When NiZn2O3 [P-3m1] (lattice fixed to that of Mn2NiO3) is calculated with GGA-PBE, the average nearest-neighbour interatomic distance is 2.167 Å and the average distance from the Zn site to its 6 nearest neighbors is 2.185 Å. When RuCo2Si [Fm-3m] (lattice fixed to that of Co2FeSi) is calculated with DFT-LDA, the average nearest-neighbour interatomic distance is 2.377 Å and the average distance from the Ru site to its 8 nearest neighbors is 2.377 Å. When SiC [F-43m] (lattice fixed to that of GeC) is calculated with r2SCAN meta-GGA, the average nearest-neighbour interatomic distance is 1.979 Å and the average distance from the Si site to its 4 nearest neighbors is 1.979 Å. When Fe4RuPd [Cmme] (+2.4% biaxial strain parallel to (001), zero out-of-plane strain) is calculated with GGA-PBE, the average nearest-neighbour interatomic distance is 2.502 Å, the minimum first-shell distance around Pd is 2.647 Å and the longest Pd–neighbour distance in the first coordination sphere is 3.108 Å. We ran GGA-PBEsol on Pd4LaGd [F-43m] (+2% biaxial strain parallel to (001), zero out-of-plane strain) and found that its average nearest-neighbour interatomic distance is 2.885 Å, its minimum first-shell distance around La is 3.195 Å and its longest La–neighbour distance in the first coordination sphere is 3.368 Å. We ran r2SCAN meta-GGA on ordered Zr0.4Ti0.6N [C2/m] (uniaxial strain ∥ [001]: +3%, transverse dimensions constant) and found that its average nearest-neighbour interatomic distance is 2.156 Å, its minimum first-shell distance around Ti is 2.117 Å and its longest Ti–neighbour distance in the first coordination sphere is 2.267 Å. When Ca2SnO4 [Pbam] (-1.5% uniaxial strain along [001], other dimensions held) is calculated with GGA-PBE, the average nearest-neighbour interatomic distance is 2.172 Å, the minimum first-shell distance around Sn is 2.056 Å and the longest Sn–neighbour distance in the first coordination sphere is 2.156 Å. We ran PBE+D3(BJ) on LiVNBr [P-6m2] (on the lattice of LiVNCl) and found that its average nearest-neighbour interatomic distance is 2.156 Å and its average distance from the Br site to its 3 nearest neighbors is 2.489 Å. When Ag4Ni3 [I4/mmm] (lattice fixed to that of Ni3Cu4) is calculated with GGA-PBEsol, the average nearest-neighbour interatomic distance is 2.404 Å and the average distance from the Ag site to its 12 nearest neighbors is 2.538 Å. We ran GGA-PBEsol on IrPt [R-3m] (lattice fixed to that of PtCu) and found that its average nearest-neighbour interatomic distance is 2.631 Å and its average distance from the Ir site to its 12 nearest neighbors is 2.667 Å. When ScYN2 [P3m1] (uniaxial strain ∥ [0001]: +3%, transverse dimensions constant) is calculated with GGA-PBE, the average nearest-neighbour interatomic distance is 2.366 Å, the minimum first-shell distance around N is 2.334 Å and the longest N–neighbour distance in the first coordination sphere is 2.430 Å. We ran GGA-PBE on γ-Nb4N3 (+1.5% biaxial strain parallel to (110), zero out-of-plane strain) and found that its average nearest-neighbour interatomic distance is 2.204 Å, its minimum first-shell distance around N is 2.195 Å and its longest N–neighbour distance in the first coordination sphere is 2.217 Å. We ran GGA-PBE on a sheet of HfZrNbSe6 (+1.5% biaxial strain in its plane) and found that its average nearest-neighbour interatomic distance is 2.656 Å, its z_max − z_min of the atomic positions is 3.187 Å, its minimum first-shell distance around Zr is 2.710 Å and its longest Zr–neighbour distance in the first coordination sphere is 2.710 Å. We ran GGA-PBE on rock-salt InN [Fm-3m] (on the lattice of HfN) and found that its average nearest-neighbour interatomic distance is 2.267 Å and its average distance from the In site to its 6 nearest neighbors is 2.267 Å. When IrMo3 [Pm-3n] (+2.4% biaxial strain parallel to (001), zero out-of-plane strain) is calculated with GGA-PBEsol, the average nearest-neighbour interatomic distance is 2.572 Å, the minimum first-shell distance around Mo is 2.470 Å and the longest Mo–neighbour distance in the first coordination sphere is 3.088 Å. We ran GGA-PBE on AlTiB4 [Pmmm] (lattice fixed to that of ZrAlB4) and found that its average nearest-neighbour interatomic distance is 2.006 Å and its average distance from the Ti site to its 12 nearest neighbors is 2.473 Å. We ran GGA-PBEsol on beta-Ga2O3 [C2/m] (+3% uniaxial strain along [010], other dimensions held) and found that its average nearest-neighbour interatomic distance is 1.878 Å, its minimum first-shell distance around O is 1.846 Å and its longest O–neighbour distance in the first coordination sphere is 2.126 Å. We ran GGA-PBEsol on TiO2 [P42/mnm] (lattice fixed to that of SnO2) and found that its average nearest-neighbour interatomic distance is 2.054 Å and its average distance from the Ti site to its 6 nearest neighbors is 2.067 Å. When SnGeSeTe [R3m] (uniaxial strain ∥ [0001]: +3%, transverse dimensions constant) is calculated with GGA-PBE, the average nearest-neighbour interatomic distance is 2.863 Å, the minimum first-shell distance around Sn is 2.859 Å and the longest Sn–neighbour distance in the first coordination sphere is 2.859 Å. When Co3TaTi2 [Cm] (uniaxial strain ∥ [001]: -2.4%, transverse dimensions constant) is calculated with r2SCAN meta-GGA, the average nearest-neighbour interatomic distance is 2.436 Å, the minimum first-shell distance around Co is 2.362 Å and the longest Co–neighbour distance in the first coordination sphere is 2.907 Å. We ran GGA-PBEsol on FeCdIn8 [C222] (+3.6% shear strain between [010] and [100]) and found that its average nearest-neighbour interatomic distance is 2.699 Å, its minimum first-shell distance around In is 2.645 Å and its longest In–neighbour distance in the first coordination sphere is 3.515 Å. We ran GGA-PBEsol on Pd3Mg2O8 [P63mc] (lattice fixed to that of Mg2Ni3O8) and found that its average nearest-neighbour interatomic distance is 1.903 Å and its average distance from the Pd site to its 6 nearest neighbors is 1.948 Å. When ordered Hf0.75Ti0.25N [Pm-3m] (lattice fixed to that of Hf3ZrN4) is calculated with GGA-PBE, the average nearest-neighbour interatomic distance is 2.275 Å and the average distance from the Ti site to its 6 nearest neighbors is 2.275 Å. We ran GGA-PBEsol on HfWO4 [Pc] (+1.2% shear strain between [001] and [010]) and found that its average nearest-neighbour interatomic distance is 2.038 Å, its minimum first-shell distance around Hf is 2.034 Å and its longest Hf–neighbour distance in the first coordination sphere is 2.176 Å. We ran GGA-PBEsol on ordered Cd0.2Mg0.8O [I-4m2] (-2.4% biaxial strain parallel to (001), zero out-of-plane strain) and found that its average nearest-neighbour interatomic distance is 1.968 Å, its minimum first-shell distance around Cd is 2.159 Å and its longest Cd–neighbour distance in the first coordination sphere is 2.159 Å. When Ga2MgP2 [R-3m] (lattice fixed to that of MgGa2As2) is calculated with GGA-PBE, the average nearest-neighbour interatomic distance is 2.581 Å and the average distance from the P site to its 6 nearest neighbors is 2.688 Å. We ran GGA-PBEsol on Ga3AsSb2 [Imm2] (lattice fixed to that of In3AsSb2) and found that its average nearest-neighbour interatomic distance is 2.692 Å and its average distance from the Ga site to its 4 nearest neighbors is 2.763 Å. When a two-dimensional crystal of Sb2OTe2 (biaxially strained in plane by -0.75%) is calculated with GGA-PBE, the average nearest-neighbour interatomic distance is 2.503 Å, the z_max − z_min of the atomic positions is 4.211 Å, the minimum first-shell distance around Te is 2.788 Å and the longest Te–neighbour distance in the first coordination sphere is 3.068 Å. When NbCo2Pt [P4/mmm] (on the lattice of NbCo2Ni) is calculated with r2SCAN meta-GGA, the average nearest-neighbour interatomic distance is 2.547 Å and the average distance from the Pt site to its 12 nearest neighbors is 2.561 Å. We ran GGA-PBE on CuCoHf4 [C2/m] (uniaxial strain ∥ [010]: +1.5%, transverse dimensions constant) and found that its average nearest-neighbour interatomic distance is 2.796 Å, its minimum first-shell distance around Cu is 2.825 Å and its longest Cu–neighbour distance in the first coordination sphere is 3.228 Å. When TiZrHfTe6 [P3m1] (+1.5% biaxial strain parallel to (0001), zero out-of-plane strain) is calculated with PBE+D3(BJ), the average nearest-neighbour interatomic distance is 2.848 Å, the minimum first-shell distance around Hf is 2.870 Å and the longest Hf–neighbour distance in the first coordination sphere is 2.870 Å. We ran GGA-PBEsol on Nd2O3 [P-3m1] (+1.5% biaxial strain in the (0001) plane, other dimensions held) and found that its average nearest-neighbour interatomic distance is 2.358 Å, its minimum first-shell distance around O is 2.289 Å and its longest O–neighbour distance in the first coordination sphere is 2.636 Å.